Crystal	Space group	Case	Theory	Remark	Surface formation energy [J m-2]
triclinic CsAs$_2$Te$_4$(10$\bar{2}$) slab	P1, No. 1	-	r2SCAN+rVV10	perhaps lowered by a distortion	0.25
U2V2O11	P21/c	(100) surface	r2SCAN meta-GGA	-	0.30
tetragonal W$_3$B$_2$(211) slab	P4/mbm, No. 127	-	r2SCAN meta-GGA	-	2.86
V2Mn3Ga	P-3m1	(0001) surface	r2SCAN meta-GGA	-	2.07
orthorhombic ZnBa$_2$As$_2$(130) slab	Ibam, No. 72	-	r2SCAN meta-GGA	-	0.50
monoclinic Al$_3$FeSr$_2$O$_8$(011) slab	P2$_1$, No. 4	-	r2SCAN+U	-	1.39
NaMnCl4	P2/c	(10-1) surface	r2SCAN+rVV10	-	0.23
cubic BiBa$_3$O(210) slab	Pm$\bar{3}$m, No. 221	-	r2SCAN+rVV10	perhaps lowered by a distortion	0.52